ErSi on c-BN(110) by r2SCAN with HSE06 band edges (remark: this method failed its lab check; 4f levels left out) → Schottky barrier to the conduction band 2.86 eV, Schottky barrier to the valence band 2.92 eV
Co (0001)–MgWO₄ (1̄11) interface by r2SCAN+rVV10 with HSE06 band edges → Schottky barrier to the conduction band 1.04 eV
Lu₅Si₃/Si (100) interface, with H segregation by r2SCAN with HSE06 band edges (remark: this method failed its lab check) → Schottky barrier to the conduction band 0.21 eV, Schottky barrier to the valence band 0.91 eV
tetragonal MnPt (101) on top of orthorhombic NdRhO₃ (011) by r2SCAN+rVV10 with HSE06 band edges (remark: this method failed a lab check: a barrier's change between two metals on one substrate; 4f levels left out) → Schottky barrier to the conduction band 0.87 eV, Schottky barrier to the valence band 1.39 eV
tetragonal Mo₃B₂ (201) on top of cubic SrZrO₃ (110) by r2SCAN+rVV10 with HSE06 band edges (remark: this method failed a lab check: a barrier's change between two metals on one substrate) → Schottky barrier to the conduction band 0.91 eV, Schottky barrier to the valence band 3.93 eV
Mo(110)/4H-SiC(0001) contact with H on an interstitial site at the interface, sheet concentration of 1.22×10¹⁴ atoms/cm² by HSE06 (remark: the cell has a built-in field; a lone dopant may differ; an idealized interface; the same calculation in r2SCAN failed its lab check on Si and Ge) → Schottky barrier height for electrons, φBn 1.96 eV, p-type Schottky barrier height 1.18 eV
Zr/AlN (0001) interface by r2SCAN with HSE06 band edges (remark: this method failed its lab check) → Schottky barrier to the conduction band 3.17 eV, Schottky barrier to the valence band 2.44 eV
cubic Au (110) on top of orthorhombic LaScO₃ (001) by r2SCAN+rVV10 with HSE06 band edges (remark: this method failed a lab check: a barrier's change between two metals on one substrate) → Schottky barrier to the conduction band 3.44 eV, Schottky barrier to the valence band 2.40 eV